Simulation summary

dried a-SiO2 with strained, exposed Si atoms and 1.4 free OH groups per nm², O atom (in C5H9O2; bonded to C, and to Si of the surface) of reacted tBuCOOH (split into C5H9O2 (on Si) and H (on O)), at a coverage of 0.69/nm²; r2SCAN+rVV10 (remark: one small patch, and a learned potential made the glass; the surface is metastable, as it has a lower form; other products may be lower); r(O-C) 1.35 angstrom; adsorbate–surface O–Si bond length 1.66 angstrom; height above the topmost non-hydrogen atom of the adsorbate-free surface -0.1 angstrom
bare Ru(0001) slab, O atom (bonded to C, and to Ru of the surface; one of 2 alike) of intact adsorbed CO2, at a coverage of 0.99/nm²; r2SCAN+rVV10; r(O-C) 1.29 angstrom; adsorbate–surface O–Ru bond length 2.12 angstrom; height above the topmost non-hydrogen atom of the adsorbate-free surface 2.0 angstrom
bare Mo(110) slab, O atom (bonded to C and Si, and to Mo of the surface; one of 2 alike) of intact adsorbed Si(OEt)4, at a coverage of 0.89/nm²; r2SCAN+rVV10 (remark: partly dissociated, with a bond stretched by over 18%); r(O-C) 1.43 angstrom; r(O-Si) 1.77 angstrom; adsorbate–surface O–Mo bond length 2.18 angstrom; height above the topmost non-hydrogen atom of the adsorbate-free surface 2.3 angstrom